DFT results

r2SCAN+rVV10 predicts that the etch step (*Si)2(*SiH)SiF + H2O2(g) → (*Si)2SiF(OH) + *SiH(OH) (H2O2 breaking the Si-Si dimer bond) on silicon (100)-(2×1) with a single hydrogen on each dimer atom (simulation cell with a 1.18 nm² cross-section parallel to the surface) has a zero-point vibrational energy correction to the adsorption energy before reaction of 0.04 eV.